Computed values

We ran DFT-r2SCAN on orthorhombic Ba4MgSbO8 (Cmmm, orthorhombic) and found that its average net Bader charge per Ba atom is 1.55 e, its average net Bader charge per Mg atom is 1.76 e, its average net Bader charge per Sb atom is 2.98 e and its average net Bader charge per O atom is -1.37 e.
We ran r2SCAN+rVV10 with HSE06 band edges on Nb on Mo's site in In2MoO4(TeO3)2 (P21/c) (in the growth that favours it most) and found that its defect formation energy E^f for a mid-gap Fermi level is 1.37 eV.
We ran DFT-r2SCAN on orthorhombic BaLaGe (Cmcm, orthorhombic) and found that its asymmetry parameter η of the Ge EFG tensor is 0.54.
We ran DFT-r2SCAN on BaPdO2 (Cmcm) and found that its polaronic electron mass is 6.1 m_0.
We ran DFT-r2SCAN on hexagonal Ti6FeS2 (P-62m, hexagonal) and found that its mean spins by Hirshfeld partitioning (Fe) is 0.94 μB.
When LaIr2PdAl4 (R-3m) is calculated with DFT-r2SCAN, the absolute value of eQV_zz/h at the iridium nucleus is 59.2 MHz and the highest Ir NQR frequency is 29.6 MHz.
We ran DFT-r2SCAN on orthorhombic Sc6AuZn5 (Cmmm, orthorhombic) and found that its Au-site Vzz is 3.26 ×10²¹ V/m², its asymmetry parameter η of the Au EFG tensor is 0.01, its absolute value of eQV_zz/h at the gold nucleus is 43.1 MHz and its highest Au NQR frequency is 21.5 MHz.
We ran DFT-r2SCAN on tetragonal Ba5Au2In (I4/mcm, tetragonal) and found that its Au-site Vzz is 16.4 ×10²¹ V/m², its asymmetry parameter η of the Au EFG tensor is 0.67, its absolute value of eQV_zz/h at the gold nucleus is 216 MHz and its highest Au NQR frequency is 116 MHz.
When an O monovacancy in orthorhombic chromic anhydride (Ama2, orthorhombic) (4b position, fractional coordinates 0.25, 0.28, 0.13, equilibrated with the material's decomposition products) is calculated with r2SCAN+rVV10 with HSE06 band edges (remark: further charges may be stable), the formation energy in the +1 charge state with the Fermi level at the valence band maximum is -1.04 eV and the formation energy in the 0 charge state with the Fermi level at the valence band maximum is 0.94 eV.
We ran DFT-r2SCAN on tetragonal CaAu2O4 (I41/a, tetragonal) and found that its Au-site Vzz is 10.6 ×10²¹ V/m² and its asymmetry parameter η of the Au EFG tensor is 0.92.
We ran DFT-r2SCAN on the 197Au Mössbauer spectrum of tetragonal PdAgAuAl (P4mm, tetragonal) and found that its Au Mössbauer ΔEQ is 0.00 mm/s, its Au-site Vzz is -0.031 ×10²¹ V/m² and its asymmetry parameter η of the Au EFG tensor is 0.00.
When tetragonal BaSr2Al (P4mm, tetragonal) is calculated with DFT-r2SCAN, the asymmetry parameter η of the Ba EFG tensor is 0.00 and the asymmetry parameter η of the Al EFG tensor is 0.00.
When the ZnTe(001)–Yb interface is calculated with DFT-r2SCAN, the specific interface energy γi is -3.29 J/m2.
We ran r2SCAN + spin-orbit coupling on monoclinic sodium tetratungstate (C2/m, monoclinic) and found that its 900 K undoped thermopower along the axis of third-highest σ is -238 μV/K.
We ran DFT-r2SCAN on the 193Ir Mössbauer spectrum of hexagonal Sc3IrIn3Sn2 (P-62m, hexagonal) and found that its Ir Mössbauer ΔEQ is 0.70 mm/s, its Ir-site Vzz is 4.52 ×10²¹ V/m² and its asymmetry parameter η of the Ir EFG tensor is 0.00.
When Sr11Au4In9 (Cmmm) is calculated with DFT-r2SCAN, the Au-site Vzz is 38.4 ×10²¹ V/m², the asymmetry parameter η of the Au EFG tensor is 0.56, the absolute value of eQV_zz/h at the gold nucleus is 509 MHz and the highest Au NQR frequency is 267 MHz.
We ran r2SCAN with HSE06 band edges on a Ge-on-B antisite in tetragonal LiGeBO4 (I-4, tetragonal) (in the growth environment that most promotes this defect) and found that its formation energy in the +1 charge state with the Fermi level at the valence band maximum is -2.68 eV.
We ran DFT-r2SCAN on the 193Ir Mössbauer spectrum of tetragonal Zr5Ti4Ir4 (I4/m, tetragonal) and found that its Ir Mössbauer ΔEQ is 2.65 mm/s, its Ir-site Vzz is 16.5 ×10²¹ V/m² and its asymmetry parameter η of the Ir EFG tensor is 0.49.
We ran DFT-HSE06 on monoclinic La3Fe2O10 (C2/m, monoclinic) and found that its max abs(m) in Fe atomic spheres is 2.65 Bohr magnetons and its max abs(m) in O atomic spheres is 0.56 Bohr magnetons.
When the 197Au Mössbauer spectrum of tetragonal CrPd14Au (P4/mmm, tetragonal) is calculated with DFT-r2SCAN, the Au Mössbauer ΔEQ is 0.27 mm/s, the Au-site Vzz is 2.51 ×10²¹ V/m² and the asymmetry parameter η of the Au EFG tensor is 0.00.
We ran r2SCAN + spin-orbit coupling on Fe2Ir3Zn (P4/mmm) and found that its iron orbital moment m_orb for S ∥ c is 0.106 Bohr magnetons and its mL(Fe) with spins along the a direction is 0.098 Bohr magnetons.
We ran DFT-HSE06 on a Zn monovacancy in tetragonal Cd3ZnTe4 (I-42m, tetragonal) (remark: further charges may be stable) and found that its E(0/+2) - E_VBM is 0.10 eV.
When Ia-3 In2O3(100) on Fm-3m PrN(100) is calculated with r2SCAN+rVV10, the ideal work of separation is 1.74 J/m2 and the interface dipole Δ is 1.76 eV.
We ran HSE06 + spin-orbit coupling on holes in GaC4N2H4Cl3 (C2/c) and found that its 600 K Seebeck coefficient when doped to 1e+18 carriers per cubic centimeter is 804 μV/K, its 600 K Seebeck coefficient when doped to 1e+19 carriers per cubic centimeter is 606 μV/K, its 600 K Seebeck coefficient when doped to 1e+20 carriers per cubic centimeter is 407 μV/K and its 600 K Seebeck coefficient when doped to 1e+21 carriers per cubic centimeter is 209 μV/K.
When tetragonal Ba5Ge2Bi (I4/mcm, tetragonal) is calculated with DFT-r2SCAN, the formation enthalpy is -0.83 eV per atom.
When substitutional Si on the vanadium site in cubic hafnium vanadate (Pa-3, cubic) (in the growth environment that most promotes this defect) is calculated with r2SCAN with HSE06 band edges (remark: further charges may be stable), the formation energy in the 0 charge state with the Fermi level at the valence band maximum is 2.13 eV and the formation energy in the -1 charge state with the Fermi level at the valence band maximum is 3.56 eV.
When p-type conduction in orthorhombic Cu2ZnGeSe2S2 (Fmm2, orthorhombic) is calculated with HSE06 + spin-orbit coupling, the 300 K Seebeck coefficient when doped to 1e+18 carriers per cubic centimeter is 454 μV/K, the 300 K Seebeck coefficient when doped to 1e+19 carriers per cubic centimeter is 262 μV/K, the 300 K Seebeck coefficient when doped to 1e+20 carriers per cubic centimeter is 108 μV/K and the 300 K Seebeck coefficient when doped to 1e+21 carriers per cubic centimeter is 64 μV/K.
When monoclinic La2MnFeO6 (C2/m, monoclinic) is calculated with r2SCAN + spin-orbit coupling, the orbital moment μL of Mn with magnetisation parallel to [102] is -0.017 Bohr magnetons, the orbital moment μL of Fe with magnetisation parallel to [102] is 0.021 Bohr magnetons, the Mn orbital magnetic moment (spin quantization axis along b) is -0.001 Bohr magnetons and the Fe orbital magnetic moment (spin quantization axis along b) is 0.020 Bohr magnetons.
We ran r2SCAN+rVV10 on a bilayer with In2Se3-tet on top of Bi2Te3 and found that its interface dipole Δ is -0.01 eV.
When monoclinic RhAuSb4 (P21/c, monoclinic) is calculated with DFT-r2SCAN, the Au-site Vzz is -3.16 ×10²¹ V/m², the asymmetry parameter η of the Au EFG tensor is 0.61, the absolute value of eQV_zz/h at the gold nucleus is 41.7 MHz and the highest Au NQR frequency is 22.1 MHz.
When a film of Te(10-10) on PbSe(110) is calculated with r2SCAN+rVV10 with HSE06 band edges (remark: this method missed its lab check), the conduction band discontinuity ΔEc (positive if higher in Te) is -0.12 eV.
When substitutional Fe on the Y site in pyrochlore yttrium digermanate (Fd-3m, cubic) (in the growth environment that most promotes this defect) is calculated with r2SCAN with HSE06 band edges, the formation energy in the +2 charge state with the Fermi level at the valence band maximum is -1.21 eV, the formation energy in the +1 charge state with the Fermi level at the valence band maximum is -0.55 eV and the formation energy in the 0 charge state with the Fermi level at the valence band maximum is 0.37 eV.